Computed values

Formula & Functional & Remark & PKa at 25 °C \\
\hline
acid dissociation [TaOCl(OH)3(H2O)]⁻ ⇌ [TaOCl(OH)4]²⁻ + H⁺ in aqueous solution & ωB97M-V/SMD//B3LYP-D4 with 12 explicit outer waters plus a DLPNO-CCSD(T) correction found without them & the same calculation in ωB97M-V/SMD missed its lab check; the method's mean absolute error on like measurements is 1.9 log units & 7.0 \\